Calculated properties

formula, space group, case, method, remark, result, measured
rhombohedral zinc molybdenum nitride ZnMoN2, No. 160, -, r²SCAN, -, bulk modulus B_0 255 GPa, -
tetragonal titanium indium carbide TiInC, No. 123, -, r²SCAN, -, E_f -0.09 eV per atom, -
MgAuInSe2, P21/m, -, r²SCAN+rVV10, -, E_f -0.81 eV per atom, -
Fe8P, P63/mmc, -, r²SCAN, -, density ρ 7.54 g/cc; ΔE vs. competing phases 48 meV per atom; cohesive energy of the solid 4.59 eV per atom; density of states at the Fermi energy 0.54 per eV per atom, -
trigonal Na3Li2Fe3Zr2Ti2O15, No. 150, -, r²SCAN, -, E_f -2.57 eV per atom, -
orthorhombic MoCrRh5Pt intermetallic, No. 38, -, r²SCAN, -, max. atomic moment 2.75 Bohr magnetons; magnetization 0.00 T; modulus of the electron spin polarization P(E_F) 0.00 %; magnetic energy difference ΔE = E_other − E_FM (lowest-energy other order) -40 meV per magnetic atom, -
monoclinic BeSnAsP, No. 9, (20-1)-oriented surface, r²SCAN, -, surface energy 0.91 J m-2, -
orthorhombic tin molybdenum nitride SnMoN2, No. 31, -, r²SCAN+rVV10, -, mean atomic volume 14.0 A^3/atom, -
triclinic Cs7(CN)Br6, No. 1, -, "diffusion Monte Carlo on cohesion (with LDA's fixed nodes, against r²SCAN)", -, cohesive energy correction ΔE_coh from diffusion quantum Monte Carlo 0.09 eV per atom, -
monoclinic scandium titanium oxide Sc2Ti2O7, No. 12, -, HSE, -, E_f -3.46 eV per atom, -
LuScVFe3, Cmc21, -, r²SCAN, -, max. atomic moment 2.56 Bohr magnetons; magnetization 0.34 T; modulus of the electron spin polarization P(E_F) 14 %, -
CaTiC, P-3, -, r²SCAN, the magnetic order is undecided, max. atomic moment 0.06 Bohr magnetons; magnetization 0.01 T; modulus of the electron spin polarization P(E_F) 8 %, -
orthorhombic iron zinc carbide Fe3Zn3C, No. 57, -, GGA-PBEsol, -, E_f 0.01 eV per atom, -
CsNdHgPo3, Cmcm, -, r²SCAN+rVV10, -, bulk modulus B_0 20 GPa, -
rhombohedral CaCd3Zn4Al4As4S8, No. 160, -, r²SCAN, -, mean atomic volume 21.7 A^3/atom, -
La3RhS6, Pnnm, no spin, r²SCAN+rVV10, -, mean atomic volume 22.0 A^3/atom, -
Na2SeI6, Fddd, -, HSE, -, calculated E_gap 2.02 eV, -
monoclinic Cu2AsF, No. 4, -, r²SCAN+rVV10, -, mean atomic volume 13.7 A^3/atom, -
monoclinic CsK2Si2NH4F20, No. 4, start: r²SCAN, G0W0@r²SCAN, -, "min. E_g^dir (G0W0, r2SCAN start) 10.56 eV; lowest direct bandgap relative to the fundamental bandgap (one-shot GW from r2SCAN) 0.00 eV", -
LiMnRhO4, P4122, element: Li, r²SCAN+U, -, mean binding energy E_b of the Li atoms 4.57 eV; average open-circuit voltage (OCV) for full lithium removal 4.57 V; volume change upon lithium uptake relative to the lithium-free structure -0.3 %; energy of the fully Li-extracted structure relative to competing phases 175 meV per atom; largest linear strain after removal of all lithium 0.5 %, -
tetragonal lanthanum cobalt nitride LaCoN, No. 131, "double counting: following, bands: r2scan, kelvin: 600", r²SCAN+DMFT at 600 K, -, "magnetic-ion character at the poorer band edge in DMFT, set to 0 if gapless or if a wide band determines the gap 0.00 %", -
MgGeO2(OH)2, P21, -, HSE06+D3, -, mean atomic volume 7.7 A^3/atom, -
tetragonal gallium technetium oxide GaTcO4, No. 109, (110)-oriented surface, r²SCAN, -, surface energy 1.16 J m-2, -
Ag2ScCl7, P-1, -, r²SCAN+rVV10, -, E_f -1.32 eV per atom, -
monoclinic CaMnSi2O6, No. 15, -, r²SCAN+U, -, density ρ 3.54 g/cc; ΔE vs. competing phases 0 meV per atom, density 3.52 g/cm³ (johannsenite)
tetragonal vanadium molybdenum silicide VMo2Si2, No. 127, -, r²SCAN, -, max. atomic moment 1.32 Bohr magnetons; magnetization 0.00 T; modulus of the electron spin polarization P(E_F) 0.00 %; magnetic energy difference ΔE = E_other − E_FM (lowest-energy other order) -44 meV per magnetic atom, -
CoPt, P63/mmc, -, r²SCAN, -, bulk modulus B_0 228 GPa, -
orthorhombic MnVSiO4, No. 62, -, r²SCAN+U, -, density ρ 4.13 g/cc, -
monoclinic RbCdInBi2 intermetallic, No. 10, (001)-oriented surface, r²SCAN+rVV10, -, work function φ 1.51 eV, -
triclinic vanadium gold germanide V2AuGe, No. 1, -, r²SCAN, -, density ρ 10.29 g/cc; ΔE vs. competing phases 62 meV per atom; cohesive energy of the solid 4.43 eV per atom; density of states at the Fermi energy 0.45 per eV per atom, -
monoclinic copper mercury ruthenium selenide Cu2HgRuSe4, No. 4, -, r²SCAN+rVV10, -, mean atomic volume 19.6 A^3/atom, -
orthorhombic Mn3Pd2 intermetallic, No. 71, -, r²SCAN, -, bulk modulus B_0 123 GPa, -